Q: What does r²SCAN+rVV10 give for As8AuBi7S24 (P1)?
A: The net moment is 0.00 μB/atom.

Task: estimate the r²SCAN+U result for CaFe2O4-type NaO4V2.
Answer: energy of formation -2.44 eV/atom